Calculated properties

Calculations on the (110) surface of Ta3WMo2 (P4/mmm) (9.0 Å film) with PBEsol yield a work function of 4.72 eV. Calculations on Se incorporated on the Cl sublattice (SeCl) in Fr2PtCl6 (Fm-3m, No. 225) (1-in-24 replacement) with HSE06 yield a calculated gap between filled and empty levels of 1.563 eV, a net spin moment of the cell of 1 μB and a largest spin moment on one atom of 0.551 μB. Calculations on CdZnS<sub>2</sub> (I-42d, #122) with PET-OMAD-S (machine-learned potential) yield a bulk modulus of 68 GPa. With PET-OMAD-S (machine-learned potential), we obtain for LaZnAsN (P63mc) a formation energy of -0.69 eV per atom.